First-principles data

H at the Sb position (H_Sb) in AlSb (aluminum antimonide) (F-43m) (neutral, H relaxed off the site, like an interstitial beside a vacancy) was studied in DFT-PBEsol, where its distance from H to Al (the nearest Al among the neighbors of H and of its starting site) equals 1.63 Å, its distance from H to Al (the 2nd to 3rd nearest Al among the neighbors of H and of its starting site) equals 2.86 Å, its distance from H to Al (the 4th nearest Al among the neighbors of H and of its starting site) equals 3.50 Å and its distance from H to Sb (the 2 nearest Sb among the neighbors of H and of its starting site) equals 3.53 Å.